First-principles data

formula, space group, system, functional, remark, result
ZnO (P63mc) with P on 6.25% of the Zn sites (2.6×10²¹ cm⁻³), -, "periodic array of neutral dopants, at the undoped r2SCAN lattice, site symmetry m, no spin-orbit coupling", r2SCAN, not checked against measurements; one dopant per cell can't show mixed charge states, number of conduction-band electrons per donor 1
reaction Ru(tmm)(CO)3* → Ru(CH2C(CH)CH2)(CO)3* + H* on Ru(10-15) precovered with 11.8 H per nm², -, "1.69 nm² cell, tmm: trimethylenemethane", optB88-vdW//rev-vdW-DF2, the same calculation in rev-vdW-DF2 missed its lab check on clean surfaces' barriers; a ligand is bound by another atom than usual, Ea from the adsorbed reactant 1.17 eV
monoclinic ZrO2, P21/c, "complex formed by carbon at the oxygen position and carbon at the oxygen position, charge -1, spin 1/2, on the O site with 4 Zr at a mean 2.21 Å and the O site with 3 Zr at a mean 2.09 Å, about C1 symmetry, nucleus: Zr with 6 O at 2.03 to 2.51 Å and 1 C at 2.26 Å, 2.26 Å from the atom with the most spin", HSE06, "hardly checked against measurements for such a metal; this charge is never the stable one; much of the isotropic part may be the PAW potential's error; the isotropic part is numerically unsure by about 3 MHz; the orbital term is left out, and may be large; the isotropic part lacks core polarization", zirconium-91 principal hyperfine coupling (smallest in magnitude) 19.5 MHz; ⁹¹Zr hyperfine interaction tensor eigenvalue of second-largest magnitude 25.7 MHz; A(⁹¹Zr) principal value (largest in magnitude) 33.1 MHz
adsorbed CF2C(O)CC(CF3)O → adsorbed CF3C(O)CC(CF)O + adsorbed F on θ-CuAl2(101) with Al/Cu termination, -, -, rev-vdW-DF2, not checked against measurements, ΔEr (each adsorbed species calculated separately) -1.39 eV